First-principles data

SnFeMnF6 (space group C2) | r²SCAN (remark: doubtful: the cell and its end members may not have kept one structure) | energy of mixing from Mn2SnF6 and Fe2SnF6 in the P-31m structure: -5.388 meV/atom
Sn2FeMn3F12 (space group C2) | GGA-PBEsol (remark: doubtful: the cell and its end members may not have kept one structure) | energy of mixing from Mn2SnF6 and Fe2SnF6 in the P-31m structure: 14.44 meV/atom